{"compound": "Ba8Sr6Ir", "space_group": "R-3, No. 148", "system": "(0001) slab, 14.1 Å film", "method": "r2SCAN+D3(BJ)-ATM", "surface energy per unit area [J/m²]": 0.35}
{"compound": "TiTaMoRh", "space_group": "F-43m, No. 216", "system": "(110) slab, 4.4 Å film", "method": "DFT (PBEsol)", "surface energy per unit area [J/m²]": 2.61}
{"compound": "Mg2La2Sb2N", "space_group": "I4/mmm", "system": "(001) surface, 8.0 Å film", "method": "vdW-DF3-opt2", "remark": "doubtful: it includes the strain energy of another functional's geometry", "surface energy per unit area [J/m²]": 0.56}
{"compound": "TiNb4C4", "space_group": "I4/m, No. 87", "system": "(001) slab, 4.4 Å film", "method": "DFT (r2SCAN)", "surface energy per unit area [J/m²]": 1.96}
{"compound": "MgGaAs", "space_group": "C2, No. 5", "system": "(100) slab, 14.8 Å film", "method": "DFT (PBEsol)", "surface energy per unit area [J/m²]": 0.55}
{"compound": "CaPtAs", "space_group": "Pmc21, No. 26", "system": "(110) slab, 7.8 Å film", "method": "vdW-DF2", "remark": "doubtful: it includes the strain energy of another functional's geometry", "surface energy per unit area [J/m²]": 1.06}
{"compound": "TaMo6", "space_group": "I4/mmm", "system": "(100) surface, 6.3 Å film", "method": "DFT (PBEsol)", "remark": "doubtful: the cells may differ in a second way, such as a distortion that only some of them made, so their differences needn't come from the stated change", "surface energy per unit area [J/m²]": 3.65}
{"compound": "Ba2Cu4Zn5", "space_group": "C2/m, No. 12", "system": "(100) slab, 15.3 Å film", "method": "DFT (r2SCAN)", "surface energy per unit area [J/m²]": 1.00}
{"compound": "HfPtAl", "space_group": "P-62m, No. 189", "system": "(10-10) slab, 6.1 Å film", "method": "DFT (PBEsol)", "surface energy per unit area [J/m²]": 2.32}
{"compound": "Ca2Pd6Si", "space_group": "R-3m", "system": "(0001) surface, 10.1 Å film", "method": "hybrid DFT (HSE06)", "remark": "doubtful: it includes the strain energy of another functional's geometry", "surface energy per unit area [J/m²]": 1.16}
{"compound": "NaNiO2", "space_group": "Pmmn, No. 59", "system": "(100) slab, 8.4 Å film", "method": "PET-OMat-S (machine-learned potential)", "surface energy per unit area [J/m²]": 1.57}
{"compound": "Mn2Fe", "space_group": "C2/m, No. 12", "system": "(110) slab, 11.7 Å film", "method": "DFT (PBEsol)", "remark": "doubtful", "surface energy per unit area [J/m²]": 3.51}
{"compound": "ScAsSe", "space_group": "Pnma, No. 62", "system": "(001) slab, 18.1 Å film", "method": "HISS", "remark": "doubtful: it includes the strain energy of another functional's geometry", "surface energy per unit area [J/m²]": 0.66}
{"compound": "D03 Fe3Ge", "system": "(110) slab, 8.0 Å film", "method": "DFT (LDA)", "remark": "doubtful: it includes the strain energy of another functional's geometry", "surface energy per unit area [J/m²]": 2.51}
{"compound": "GaAl3AsSb3", "space_group": "P3m1", "system": "(11-20) surface, 10.7 Å film", "method": "r2SCAN+SOC", "remark": "doubtful: it includes the strain energy of another functional's geometry", "surface energy per unit area [J/m²]": 0.52}
{"compound": "Sc4PtNi2Au", "space_group": "R-3m", "system": "(11-20) surface, 6.8 Å film", "method": "DFT (r2SCAN)", "surface energy per unit area [J/m²]": 1.31}